Simulation summary

We ran r2SCAN+rVV10 on monoclinic GaAlSe$_{3}$ (gallium aluminum selenide) [Cm] and found that its net spin moment is 0.00 μB per atom.